When the band of the antisymmetric Ge-H stretch of GeH3 bonded to Ge (2 modes per cell) at the reacting site after the step GeH4(g) → GeH3* + H* (at the two atoms of one dimer (bare Ge and bare Ge)) on germanium (001) (clean, 2x1 reconstruction) (2.6 nm² supercell) is calculated with rev-vdW-DF2 (remark: not checked against measurements; the product may have lower forms), the IR intensity per cell with the field normal to the surface is 19 km/mol.